Simulation summary

r²SCAN+rVV10 run on Mo(110)-(2×1) with 0.5 ML of O in threefold hollow sites, surface Mo atom (bonded to O and 10 Mo, and to O of the adsorbate; 1.0 Å below the adsorbate-free surface's top heavy atom) beside intact adsorbed CO2, at a coverage of 0.89/nm² finished: interatomic distance between bonded Mo and O atoms = 2.04 Å, lower end of the Mo–Mo bond-length range = 2.62 Å, longest Mo-Mo bond distance = 3.23 Å, Mo–O(ads) bond length = 2.16 Å